Simulation summary

compound & symmetry & case & functional & computed band gap [eV] \\
\hline
Nb$_{4}$TaZrN$_{6}$ & P3m1 & under biaxial strain of -0.75% in the (0001) plane & DFT (PBEsol) & 0.00 \\
Ni$_{2}$PdPtSi$_{4}$ & Pm & under biaxial strain of +2.4% in the (010) plane & DFT (PBE) & 0.00 \\
anti-Ruddlesden-Popper Ca$_{4}$Sb$_{2}$O & I4/mmm & - & DFT (PBEsol) & 0.91 \\
HfZr3O8 & P-42m & -3% biaxial strain in the (110) plane, other dimensions held & GW (G0W0 from PBEsol) & 5.70 \\
TiSiC$_{2}$ & P3m1 & under biaxial strain of +3% in the (0001) plane & GW (G0W0 from PBEsol) & 1.77 \\
BiSrSbO$_{6}$ & P312 & at 5 gigapascals & HSEsol & 3.33 \\
Cs$_{2}$ClBr & P4/mmm & under biaxial strain of +3% in the (001) plane & PBEsol+D3(BJ) & 4.56 \\
Hg$_{4}$Pt & Im$\bar{3}$m & - & revTPSS & 0.00 \\